{"formula": "orthorhombic ScNiSi₃", "sg": "Cmmm", "case": "r2SCAN structure, axes c < a < b", "xc": "r2SCAN + Boltzmann transport with a constant relaxation time", "remark": "this method missed its lab check on Hall coefficients for a constant mean free path; a component's sign depends on the scattering that is assumed; so anisotropic that a polycrystal's value can lie far from the mean", "low-field ordinary Hall constant at 295 K for a field applied along the a direction (positive if hole-like) [×10⁻¹⁰ m³/C]": -0.648, "normal Hall coefficient at 295 K (low field along b, negative for n-type conduction) [×10⁻¹⁰ m³/C]": 2.40, "ordinary Hall coefficient R0 in the low-field limit (T = 295 K, H ∥ c, negative for electrons) [×10⁻¹⁰ m³/C]": 0.169, "ordinary Hall coefficient R0 in the weak-field limit at 295 K, averaged over directions (negative for electron-like carriers) [×10⁻¹⁰ m³/C]": 0.641}
{"formula": "orthorhombic LuPdGa₂", "sg": "Cmcm", "case": "r2SCAN structure, axes a < c < b", "xc": "PBEsol + Boltzmann transport with a constant mean free path", "remark": "the same calculation in r2SCAN missed its lab check", "low-field ordinary Hall constant at 295 K for a field applied along the a direction (positive if hole-like) [×10⁻¹⁰ m³/C]": 3.47, "normal Hall coefficient at 295 K (low field along b, negative for n-type conduction) [×10⁻¹⁰ m³/C]": 6.30, "ordinary Hall coefficient R0 in the low-field limit (T = 295 K, H ∥ c, negative for electrons) [×10⁻¹⁰ m³/C]": 3.31, "ordinary Hall coefficient R0 in the weak-field limit at 295 K, averaged over directions (negative for electron-like carriers) [×10⁻¹⁰ m³/C]": 4.36}
{"formula": "Ta2Te3", "sg": "C2/m", "case": "r2SCAN structure, axes b < c < a", "xc": "LAK + Boltzmann transport with a constant relaxation time", "remark": "the same calculation in r2SCAN missed its lab check on Hall coefficients for a constant mean free path; without dispersion, so weakly bound layers or chains may lie too far apart; so anisotropic that a polycrystal's value can lie far from the mean", "ordinary Hall coefficient R0 in the weak-field limit at 295 K, averaged over directions (negative for electron-like carriers) [×10⁻¹⁰ m³/C]": -8.85}
{"formula": "MgZn2-type CsNa₂", "case": "r2SCAN structure", "xc": "r2SCAN + Boltzmann transport with a constant mean free path", "remark": "this method missed its lab check", "low-field ordinary Hall constant at 295 K for a field applied along the a direction (positive if hole-like) [×10⁻¹⁰ m³/C]": -9.59, "ordinary Hall coefficient R0 in the low-field limit (T = 295 K, H ∥ c, negative for electrons) [×10⁻¹⁰ m³/C]": -0.012, "ordinary Hall coefficient R0 in the weak-field limit at 295 K, averaged over directions (negative for electron-like carriers) [×10⁻¹⁰ m³/C]": -6.40}